The reaction Ru(dmpd)* + H2 → RuH(dmpd)* + H* (with that H on an atom that held the fragment) on amorphous SiO2 with 4.1 OH per nm², carrying the product of O-H* + Ru(dmpd)2 → O-Ru(dmpd)* + Hdmpd (surface cell area 1.45 nm², p = 10 Pa) was studied in transition-state theory on HSE06-D3(BJ)//r²SCAN+rVV10 (remark: not checked against measurements; one patch of a glass that a learned potential made; the precursor's own reaction is doubtful; the slab has a lower form), where its log k (base 10, k in s⁻¹) for the surface reaction from the adsorbed state at 250 °C equals 5.8.
tetragonal (P42/nmc) ZrO2 with Ba on 3.12% of the cation sites and compensating vacancies on 1.56% of the O sites (clamped to the polar phase's (111) plane at -1% biaxial strain, in its own lowest orientation, one quasi-random Zr31BaO63 cell) was studied in DFT (r2SCAN) (remark: the same calculation in r2SCAN+rVV10 missed its lab check; the tetragonal cell is distorted, and is tetragonal only on average; linear only in small fields), where its εr^S (static, mean) equals 38.2, its static permittivity normal to the film at fixed strain, with its fourfold axis at about 55° to the film's normal equals 39.3, its lowest principal low-frequency permittivity at constant strain, electronic plus ionic equals 20.5, its middle eigenvalue of the static dielectric tensor at fixed strain equals 46.0 and its maximum principal static dielectric constant, strain-clamped equals 48.2.
HfCl4 adsorbed on a full inhibitor layer of bis(dimethylamino)dimethylsilane (bound by SiMe2(NMe2)2 + H* → SiC4H12N* + C2H7N; 2.0 per nm²) on amorphous TiO2 film surface with an areal OH density of 4.1/nm² (supercell area of 1.46 nm²) was studied in optB88-vdW//r²SCAN+rVV10 (remark: not checked against measurements; one patch of a glass that a learned potential made), where its molecular ΔE_ads (negative for binding) equals -1.22 eV.
A Si atom (bonded to 1 S at 2.12 Å and 3 Si at 2.33 to 2.40 Å; bonded to the added S; 0.8 Å into the Si from the interface) at a Si dangling bond (backed by three Si, a model of the Pb1 centre) with added SH (charge 0; 0.4 Å into the amorphous SiO2 from the interface) in a stack of SiO2 on (001)-oriented Si was studied in HSE06 ΔSCF (remark: atoms' shifts narrowly missed their lab check; one small model of the interface; the frozen core made Si's shifts 12% too large in test molecules), where its Si 2p core-level binding-energy shift ΔEB from the average peak position inside the pristine silicon equals 0.48 eV.
the gas-phase dissociation Cu(OH)(Me-amd)⁻ (rearranged) → Cu(Me-amd)⁻ (rearranged) + OH (Me-amd: N,N'-dimethylacetamidinato) was studied in ωB97M-V//ωB97X-D3(BJ) (remark: not checked against measurements; the double hybrid and the other functionals disagree), where its dissociation energy at 0 K equals 4.47 eV.
Within r²SCAN (VASP), Bi_Si at the (111) intrinsic stacking fault in silicon in Fd-3m, cubic (q = 0, including its carrier, as in heavily doped material) is found to have a relaxation volume far from the fault of 13.3 Å3.
Within transition-state theory on rev-vdW-DF2//r²SCAN+rVV10, MoO2Cl2 adsorbed on a full inhibitor layer of hexanethiol (bound by HexSH → C6H13S* + ½ H2; 5.6 per nm²), less one molecule per cell, on clean TiN(100) surface (surface cell area 1.78 nm², p = 10 Pa) (remark: not checked against measurements; with estimated vibrations) is found to have a log10 of the equilibrium fractional coverage by the intact molecule at 400 °C, ignoring reactions of 0.0.
SiH2I2 adspecies on the Si termination of C54 TiSi2(111) was studied in rev-vdW-DF2 (remark: this method missed its lab check; a pose with a barely broken bond is lower; some starts fell apart, so it may be short-lived), where its adsorption energy ΔE_ads (exothermic negative) equals -0.52 eV and its formation energy w.r.t. HI(g) + SiH4(g) + H2(g) equals -1.86 eV.